compound; space group; system; method; remark; result
CuCo2Sn2; Pmma; -; PBEsol; -; longest distance from Sn to its first shell of neighbours 2.780 Å
K3Ca2F7; I4/mmm; -; G0W0+BSE; -; "binding energy of the lowest direct exciton 1.861 eV; energy of the lowest bright exciton 8.514 eV; onset of strong absorption (10 per μm) 8.334 eV; reflectance at 589 nm 2.776 %; refractive index at 589 nm 1.400; refractive index at 193 nm 1.493"
Sn3Ge12Pb; P3m1; -0.5% uniaxial strain along [11-20]; r2SCAN; -; mean transverse strain 0.139 %
GaAl6NAs6; Cm; -2.4% uniaxial strain along [100]; HSE06; -; theoretical band gap 1.18 eV
Ca5Au4Mg; P4/mmm; -2.4% uniaxial strain along [001]; SOGGA; doubtful; "density of states within about 0.2 eV of the Fermi level 0.645 states/eV per atom; energy relative to the unstrained cell 1.781 meV/atom"
HfNb3Co8Cu4; Pm-3m; -; PBEsol; -; formation energy -0.09 eV/atom
In3BN2P2; P3m1; at 3 GPa; AM05; -; density of states within about 0.2 eV of the Fermi level 0.101 states/eV per atom
MnCo4Al5; P4/mmm; -; SevenNet-0 (machine-learned potential); without LO-TO splitting; highest zone-center phonon 355 cm-1